With PBEsol + non-self-consistent spin-orbit coupling on rescaled r2SCAN geometries, we obtain for a free-standing (111) slab, 0.46 nm thick, of tungsten (W) (space group #229) (5 atomic layers, 300 K, current along [10-1]) (remark: not checked against measurements; very sensitive to the Fermi level) a ballistic Landauer conductance per width of 1.35 G₀/nm, a ballistic Landauer conductance per cross-sectional area G/A of 0.230 ×10¹⁵ S/m², a specific ballistic conductance (G/A) divided by its bulk value of 0.279 and a σ/σ_bulk (same constant τ) of 0.0704.